Simulation summary

* (001) Gd₂US₅ surface (Pnma), top layer S, then S and 2 S: r2SCAN mean in-plane tensile surface stress 1.4 N/m
* kesterite Ag2ZnGeS4 (I-4), Ge on Zn's site: r2SCAN with HSE06 band edges (remark: further charges may be stable) spectral width of the emission at T = 300 K (e⁻ capture, initial q = +2) 0.41 eV
* (001) Sm(NH₂SO₃)₃·H₂O surface (P1̄), top layer O (out of SO), then half a plane of O, H, S (out of SO) and N₂HO, from the bulk band edges: HSE06 (remark: 4f levels left out) electron affinity χ 2.41 eV
* Ca₂ZrTiSi₂O₁₀ (P1̄), europium on the calcium site (EuCa): r2SCAN with HSE06 band edges (remark: further charges may be stable) spectral width of the emission at T = 300 K (h⁺ capture, initial q = 0) 0.58 eV
* alpha-MgAgSb, antimony monovacancy (VSb): HSE06 (remark: further charges may be stable) (0/+) charge transition level above the VBM 0.30 eV, (0/+) charge transition level below the CBM 0.00 eV
* monoclinic perovskite BiMnO₃ (C2/c): r2SCAN V/N 12.2 Å3/atom
* CdZnTe2 (I-42d), Li on Cd's site, in the growth that favours it most: r2SCAN+rVV10 with HSE06 band edges formation energy (EF = Eg/2) -0.02 eV
* (100) Cu₂CdSiTe₂S₂ surface (C2), top layer half a plane of Cu, then Te: r2SCAN displacement of surface copper atoms away from the middle of the slab -1.15 Å
* Ba₂MgMoO₆ (Fm3̄m), barium monovacancy (VBa), in the growth that favours it most: r2SCAN with HSE06 band edges (remark: further charges may be stable) formation energy (EF = Eg/2) 2.76 eV
* MgV₈O₂₀ (Pm): r2SCAN+rVV10 formation energy -2.56 eV/atom
* Mg(AlₓRh₁₋ₓ)₂O₄ (x = 0.75) (Fd3̄m), random mixed crystal: HSE06 calculated band gap 4.16 eV
* cubic BaZrO3 (Pm-3m), (100) surface, ending in BaO over ZrO2, from the bulk band edges: HSE06 electron affinity χ -0.06 eV
* SrCaNF (R3m), lithium on the strontium site (LiSr): r2SCAN with HSE06 band edges (remark: further charges may be stable) (−/0) charge transition level above the VBM 0.79 eV, (−/0) charge transition level below the CBM 2.06 eV
* Ti₇TaC₈ (Fm3̄m), Cu at infinite dilution: r2SCAN (remark: it replaces C; with a chemical potential of -1.02 eV for the replaced atom) E_sol relative to the pure solute element 2.06 eV
* (001) Na₄UO₅ surface (I4/m), top layer Na₄UO₅, then Na₄UO₅, from the bulk band edges: r2SCAN electron affinity χ 1.89 eV
* SrY₂O₄ (Cmcm), oxygen monovacancy (VO), site 4c at 0 0.45 0.25, in the growth that favours it most: r2SCAN with HSE06 band edges (remark: further charges may be stable) defect formation energy at the valence band maximum (q = +2) -6.18 eV, defect formation energy at the valence band maximum (q = +1) -3.24 eV, defect formation energy at the valence band maximum (q = 0) 1.27 eV
* La3Ga5SnO14 (P321), Sb on Sn's site: r2SCAN with HSE06 band edges (remark: By its imaginary polar vibration the perfect crystal would distort at 0 K, and these numbers are for the undistorted form) unpaired-spin count for q = +1 0.00, unpaired-spin count for q = 0 1, unpaired-spin count for q = -1 0.00
* HfO2 (Pca21), Ti on Hf's site next to interstitial O: HSE06 binding energy ((Ti_Hf–Oᵢ)⁰ formed from Ti_Hf⁰ + Oᵢ⁰, isolated defects minus complex) 0.36 eV, binding energy ((Ti_Hf–Oᵢ)²⁻ formed from Ti_Hf⁰ + Oᵢ²⁻, isolated defects minus complex) 0.21 eV, binding energy ((Ti_Hf–Oᵢ)³⁻ formed from Ti_Hf⁻ + Oᵢ²⁻, isolated defects minus complex) -0.12 eV, binding energy ((Ti_Hf–Oᵢ)⁴⁻ formed from Ti_Hf²⁻ + Oᵢ²⁻, isolated defects minus complex) -0.39 eV
* (210) Ti₃AlC₄ surface (Pm3̄m), top layer Ti₂C₂, then TiAlC₂: r2SCAN work function 4.20 eV
* (101) Ba₄Zr₃TiO₁₂ surface (P4/mmm), top layer O (out of BaO), then TiO (out of TiO₂), O (out of BaO), ZrO (out of ZrO₂) and BaO, from the bulk band edges: r2SCAN VBM depth below vacuum 6.29 eV
* (103) Ge₄SeS₃ surface (Pm), top layer S (out of GeSeS), then Ge, Ge, half a plane of S and GeSeS, from the bulk band edges: r2SCAN+rVV10 electron affinity χ 4.13 eV
* Li₂HfO₃ (C2/c), oxygen monovacancy (VO), site 8f at 0.23 0.42 0.51, in the growth that favours it most: r2SCAN with HSE06 band edges formation energy (EF = Eg/2) -0.92 eV
* Nb₂CAs MAX phase (P6₃/mmc), neutral niobium monovacancy (VNb), Nb-rich: r2SCAN E_f 3.15 eV
* Ba₆SrZr(BO₃)₆ (R3̄), lanthanum on the barium site (LaBa): r2SCAN with HSE06 band edges ZPL energy for hole capture by the 0 charge state 4.94 eV, Franck-Condon shift dFC for capture of a hole by a center of charge 0 1.22 eV, mean phonon energy ħω for hole capture at q = 0 72 meV, HR factor S, lower limit (h⁺ capture, charge state 0) 16.9, classical NMP hole-capture barrier (initial charge state 0) 2.83 eV, PL band maximum ħω_max for radiative capture of a VBM hole in charge state 0 3.72 eV
* tellurite (TeO₂), native tellurium interstitial (Teᵢ), in the growth that favours it most: r2SCAN+rVV10 with HSE06 band edges (remark: further charges may be stable) defect formation energy at the valence band maximum (q = +4) -2.21 eV, defect formation energy at the valence band maximum (q = +3) -0.73 eV, defect formation energy at the valence band maximum (q = +2) -0.26 eV, defect formation energy at the valence band maximum (q = +1) 2.04 eV, defect formation energy at the valence band maximum (q = 0) 3.90 eV
* FeSi-type RhSn, neutral tin monovacancy (VSn), Sn-rich: r2SCAN E_f 2.39 eV
* monoclinic ZrO2 (P21/c), C on O's site: HSE06 (remark: shallow levels aren't counted) lowest stable charge state -2 e
* Dy2O3 (Ia-3), C on O's site: HSE06 (remark: 4f levels left out) (2−/−) charge transition level above the VBM 4.10 eV, (2−/−) charge transition level below the CBM 1.38 eV
* Ca₂FeRhO₆ (P1̄): r2SCAN V/N 11.1 Å3/atom
* CaV₂O₆ (C2/m), chlorine on the oxygen site (Cl_O), site 4i at 0.09 0 0.73: r2SCAN with HSE06 band edges ZPL energy for hole capture by the 0 charge state 2.59 eV, Franck-Condon shift dFC for capture of a hole by a center of charge 0 0.73 eV, mean phonon energy ħω for hole capture at q = 0 84 meV, HR factor S, lower limit (h⁺ capture, charge state 0) 8.7, classical NMP hole-capture barrier (initial charge state 0) 1.19 eV, PL band maximum ħω_max for radiative capture of a VBM hole in charge state 0 1.86 eV
* FeAl3Si2 (Pbcn), (001) surface, ending in Al over Al and Si: r2SCAN work function 4.65 eV
* (010) Al₂TiO₅ surface (Cmc2₁), top layer O (out of AlO₂), then Ti, O, O, Al, AlO (out of AlO₂) and 2 O: r2SCAN E − E_VBM of occupied surface states 2.43 eV, energy of the lowest unoccupied surface state below the CBM 0.11 eV, mean in-plane tensile surface stress 1.7 N/m